Computed values

We ran r²SCAN+rVV10 on MoCl5 adsorbed on bare monoclinic WO3(001) (coverage 0.92 per nm², intact) and found that its shortest bond from adsorbate Cl to surface W is 2.74 angstrom, its shortest bond from adsorbate Mo to surface O is 2.10 angstrom and its largest change in d(Mo–Cl) from the free to the adsorbed molecule is 0.250 angstrom.
We ran rev-vdW-DF2 on SiHCl$_{3}$ on W(110) (remark: some starts fell apart, so it may be short-lived) and found that its shortest Cl–W bond length between adsorbate and surface is 2.81 angstrom, its longest intra-adsorbate Cl-Si bond length is 2.07 angstrom and its intra-adsorbate Si–H bond length is 1.48 angstrom.